When La₂TiNbGe₂ (P4̄m2) ((001) biaxial strain, ε = -1%) is calculated with GGA-PBEsol, the volume is 22.3 Å3/atom.
When B₃PAsSb (Imm2) (under 3 GPa) is calculated with GGA-PBEsol, the volume is 13.9 Å3/atom.
When Ag₃Cd₂BiO₆ (C2/m) ((010) biaxial strain, ε = -2%) is calculated with HSE12 (remark: doubtful), the calculated minimum direct band gap is 1.392 eV.
We ran GGA-PBEsol on Nb₃Al₅ (Cmmm) and found that its volume is 16.1 Å3/atom.
We ran r²SCAN on MgLa₂Y (I4̄m2) and found that its volume is 32.5 Å3/atom.
We ran WC on SrAu₂Al₂ (I4/mmm) and found that its volume is 21.3 Å3/atom.
We ran MS1 on Ba₃Sr (Cmmm) (remark: doubtful) and found that its average Fermi velocity is 2.663 10⁵ m/s.
When KAuTe₂ (P4/mbm) is calculated with GGA-PBEsol, the average electron effective mass is 0.58 m_e.
When TiAuZnAl (Pmmm) is calculated with MS-B86bl (remark: doubtful: it includes the strain energy of another functional's geometry), the heat of formation is -0.46 eV/atom.
We ran r²SCAN on Na2H2SSe (Pm) and found that its lowest zone-centre optic mode frequency (negative when imaginary) is 67.43 cm⁻¹, its mean electronic dielectric constant ε∞ is 3.311 and its long-wavelength refractive index n∞ averaged over polarisation directions is 1.820.
When Ba₄Mg₂AgAuSn₄ (Imm2) is calculated with GGA-PBEsol (remark: doubtful: it relaxed to a cell whose proportions differ from the given one's by over 8%), the elastic-constant Debye temperature TD is 179.6 K.
When AlGa3SiO8 (Cm) is calculated with r²SCAN, the static dielectric constant κ is 9.8.
When MgCu₂ZnGa₂ (P3̄m1) is calculated with DFT-LDA, the heat of formation is -0.07 eV/atom.
We ran SOGGA on LaRhAs (I4₁md) ((001) biaxial strain, ε = -0.75%) and found that its density of states within about 0.2 eV of the Fermi energy is 0.545 states/eV per atom, its E_strain is 0.877 meV/atom and its mean in-plane stress σ∥ (positive = tensile) is -0.837 GPa.
When ZrS (P4/nmm) ((001) biaxial strain, ε = +1%) is calculated with DFT-LDA (remark: doubtful), the average Fermi velocity is 5.474 10⁵ m/s.
When CsSrH₂F (P4/mmm) (under biaxial strain of +3% in the (001) plane, other dimensions fixed) is calculated with GGA-PBEsol, the E_strain is 5.390 meV/atom and the mean in-plane stress σ∥ (positive = tensile) is 1.413 GPa.